Q: What does HSE06@PBE give for monoclinic GaAlSe3 (space group #12)?
A: The computed smallest direct gap is 0.878 eV.

Task: estimate the DFT (PBEsol) result for tetragonal CaSrZr2O6 (space group #123) (pressurized to 15 GPa).
Answer: change in volume -7.406 %

Q: What does DFT (PBE) give for gamma-TeO2?
A: The longest distance from O to its first shell of neighbours is 2.103 Å.

Q: What does BKS (force field) give for alpha-cristobalite SiO2 (under +1.12% shear between [110] and [001])?
A: The energy relative to the unstrained cell is 0.368 meV/atom and the shear stress is 0.802 GPa.

Task: estimate the DFT (PBE) result for monoclinic GeSi5N8 (space group #6) (-1.6% uniaxial strain parallel to [100]).
Answer: energy relative to the unstrained cell 2.562 meV/atom and uniaxial stress, positive in tension -4.417 GPa

Task: estimate the DFT (r2SCAN) result for orthorhombic Al4PSb3 (space group #25).
Answer: volume 27.0 Å³/atom

Q: What does SevenNet-l3i5+D3(BJ) (machine-learned potential) give for PbSnAs2 (space group R3m) (+0.8% biaxial strain in the (0001) plane)?
A: The energy relative to the unstrained cell is 0.897 meV/atom and the mean in-plane stress, positive in tension is 0.529 GPa.

Q: What does DFT (PBE) give for tetragonal Ni4MnCu3 (space group #139) (+1% (001) biaxial strain)?
A: The largest spin moment on one atom is 3.341 μB, the energy relative to the unstrained cell is 0.896 meV/atom and the mean in-plane stress, positive in tension is 1.226 GPa.